First-principles data

We ran DFT-r2SCAN on Pd3Ba2(021) (Cmce) and found that its workfunction is 1.95 eV.
We ran DFT-r2SCAN on Ga3Ta5(001) (I4/mcm) and found that its workfunction is 4.06 eV.
When Al3Ca2Ge(10-17) (R-3m) is calculated with DFT-r2SCAN, the workfunction is 3.26 eV.
We ran DFT-r2SCAN on Ga3IrSr(100) (I4mm) and found that its workfunction is 3.58 eV.
When Co4Cr(231) (I4/m) is calculated with DFT-r2SCAN, the workfunction is 4.31 eV.
When Sn3HgSbAs(100) (P2_1/m) is calculated with RPBE, the workfunction is 4.11 eV.
We ran DFT-r2SCAN on full-Heusler SnTiNi2(111) (NSP calculation) and found that its workfunction is 4.76 eV.
We ran r2SCAN+rVV10 on AlTa3(210) (Pm-3n) and found that its workfunction is 4.38 eV.
When Nb2B(310) (I4/mcm) is calculated with DFT-r2SCAN, the workfunction is 3.90 eV.
When the (011) surface of Sr5Rh14B10 (Fmmm) is calculated with DFT-r2SCAN, the workfunction is 3.47 eV.
We ran DFT-r2SCAN on Be2AuTi2(111) (P4/mbm) and found that its workfunction is 4.15 eV.
We ran DFT-r2SCAN on Pt2ThGe2(112) (P4/nmm) and found that its workfunction is 4.06 eV.
When Cu5Y12Sb(011) (Immm) is calculated with DFT-PBEsol, the workfunction is 3.29 eV.
When Hf6GaN3(100) (P2_1/m) is calculated with DFT (LDA), the workfunction is 4.10 eV.
When the (221) surface of Mo2MnB2 (P4/mbm) is calculated with DFT-r2SCAN, the workfunction is 4.45 eV.
When Al13Mn2(01-1) (P-1) is calculated with DFT-r2SCAN, the workfunction is 4.18 eV.
We ran DFT-r2SCAN on Ni3LaGe2(110) (Imma) (NSP calculation) and found that its workfunction is 3.70 eV.
When SnIn6Pt2Ce(103) (I4/mmm) is calculated with RPBE, the workfunction is 3.36 eV.
When Ti4HfN4(31-2) (C2/m) is calculated with r2SCAN+rVV10, the workfunction is 2.84 eV.
When the (401) surface of Mg7Pd2Ga2 (C2/m) is calculated with DFT-r2SCAN, the workfunction is 3.87 eV.
When Be4Nb(102) (I4/mmm) is calculated with DFT-r2SCAN, the workfunction is 4.78 eV.
We ran DFT (LDA) on CdBe4Pt5(101) (P4/mmm) and found that its workfunction is 4.85 eV.
We ran r2SCAN+U+rVV10 on a (114)-oriented surface of europium(II) molybdate (EuMoO4) (I4_1/a) and found that its workfunction is 4.09 eV.
When the (11-22) surface of WAlSi (P3212) is calculated with DFT-r2SCAN, the workfunction is 4.58 eV.